First-principles data

| Formula | Space group | Case | Functional | Remark | Result |
|---|---|---|---|---|---|
| K2NiF4-type rubidium tetrachlorocadmate | - | substitutional lithium on the cadmium site (LiCd), Δμ at the growth limit of lowest defect ΔH_f | r²SCAN+rVV10 with HSE06 band edges | further charges may be stable | formation energy for E_F in the middle of the band gap 0.17 eV |
| Rh5TiSc2B2 | #127 | neutral boron-site vacancy (VB), boron chemical potential at its upper limit | r²SCAN | - | defect formation energy 0.91 eV |